First-principles data

At the r2SCANh level, AgBa2Cu3O4 (#12) (under 1.5 GPa) shows a computed E_g of 2.67 eV.
At the HSE06 level, Al3Ir2Lu (#191) shows a computed E_g of 0.00 eV.
According to optPBE-vdW, BaO3Si (#221) (constrained to the SrSiO3 lattice) has a computed E_g of 2.51 eV.
According to HISS, CdZnHg2STe3 (Amm2) has a computed E_g of 1.02 eV.
According to M06-SX, Se2Te2VZr (#10) has a computed E_g of 0.00 eV.
At the rev-vdW-DF2 level, CNTaTi3 (#8) shows a computed E_g of 0.00 eV.
At the TM level, B2Pt (#59) shows a computed E_g of 0.00 eV.
At the HSE06 level, La3LuO6 (#156) (uniaxially strained by +2.4% along [0001]) shows a computed E_g of 5.33 eV.
At the sX-LDA level, BN4PSi (#146) ((10-10) in-plane biaxial strain of +1.5%) shows a computed E_g of 5.19 eV.
According to r2SCAN0+SOC, KRbZnSe2 (Ima2) has a computed E_g of 3.99 eV.
According to HSE06, CMgN2 (#166) (+1% axial strain along [0001] at fixed cross-section) has a computed E_g of 5.04 eV.
At the PBE0 level, AsRb2SbZn2 (#187) shows a computed E_g of 0.99 eV.